{"compound": "tris(N,N'-diisopropylformamidinato)indium adsorbed on α-cristobalite SiO2(101) with 4.9 single silanols per nm²", "system": "coverage 0.61 per nm², intact", "method": "rev-vdW-DF2//r2SCAN+rVV10", "remark": "the same calculation in r2SCAN+rVV10 missed its lab check", "adsorption energy (negative if bound) [eV]": -0.93}
{"compound": "TiCl4 adsorbed on bare anatase TiO2(101)", "system": "coverage 0.86 per nm², intact", "method": "RPBE-D3//r2SCAN+rVV10", "remark": "not checked against measurements", "adsorption energy (negative if bound) [eV]": -0.84}